{"compound": "Ga₆PSb₅", "space_group": "Pmm2", "system": "substitutional Al on the Ga site (site 3 of 4), substitution level 1/24", "method": "DFT (PBEsol)", "calculated energy gap between occupied and unoccupied states [eV]": 0.000}
{"compound": "Cu₂Sr₅O₈", "space_group": "I4/mmm", "system": "neutral Sr vacancy (site 1 of 2), cell size N_atoms = 45", "method": "DD-RSH-CAM", "calculated energy gap between occupied and unoccupied states [eV]": 0.544, "total magnetization of the cell [μ_B]": 2, "highest spin moment of any atom [μ_B]": 0.566}
{"compound": "CdZn7O8", "space_group": "P3m1", "system": "La substituting for Cd, 1 in 4", "method": "r2SCAN meta-GGA", "calculated energy gap between occupied and unoccupied states [eV]": 0.000}
{"compound": "InAsS₃", "space_group": "Pnma", "system": "substitutional Si on the As site, substitution level 1/8", "method": "DD-RSH-CAM", "calculated energy gap between occupied and unoccupied states [eV]": 0.000}